Calculated properties

We ran HSE06 + Boltzmann transport with a constant mean free path on β-MoGe<sub>2</sub> (I4/mmm, No. 139) (cell and coordinates from the r²SCAN meta-GGA) (remark: the same calculation in r2SCAN missed its lab check; the mean Hall coefficient's sign depends on the scattering that is assumed) and found that its 295 K ordinary Hall coeff. (low field, B along a, − for electrons, + for holes) is -26.3 ×10⁻¹⁰ m³/C, its R<sub>H</sub> (ordinary, B → 0, B ∥ c, T = 295 K, negative if electron-like) is 77.1 ×10⁻¹⁰ m³/C and its ordinary R<sub>H</sub> at 295 K (low-field limit, directional average, negative if electron-like) is 8.20 ×10⁻¹⁰ m³/C.